Computed values

Calculations on an O vacancy with Mg in place of Hf beside it near the interface of amorphous HfO2 on amorphous SiO2 (0.3 Å from interface 1 on the amorphous HfO₂ side) with HSE06 (remark: one site in one model; a lower structure may be missing; a hybrid's energy for a metal is a doubtful reference; not checked against measurements) yield a passivation reaction energy (negative if exothermic) exchanging atoms with hcp Mg and hcp Hf (Fermi level at mid-gap of amorphous HfO2) of 1.34 eV.